Formula & System & Theory & Remark & Result \\
\hline
Mo(110)-(2×1)-O, 0.5 ML O in threefold hollow sites & one impact of a neutral 25 eV Ar atom, incident along the normal, on a line that passes 0.97 Å from Mo 0.1 Å below the top and 1.70 Å from Mo at the top, slab at 0 K, depths below the host's highest atom, negative above it & r²SCAN molecular dynamics & one trajectory, not a mean & kinetic energy of the projectile (at 1.2 fs) 25.04 eV; kinetic energy of the projectile (at 7.1 fs) 25.00 eV; kinetic energy of the projectile (at 13 fs) 24.74 eV; kinetic energy of the projectile (at 19 fs) 23.47 eV; kinetic energy of the projectile (at 25.4 fs) 16.42 eV; kinetic energy of the projectile (at 30.2 fs) 7.10 eV \\
the reaction AlCpI* → Al(Cp)* + I* on Al-terminated Ni2Al3(10-11) & - & optB88-vdW//rev-vdW-DF2 & this method puts whole depositions too far uphill & reaction energy (each species adsorbed separately) -0.18 eV \\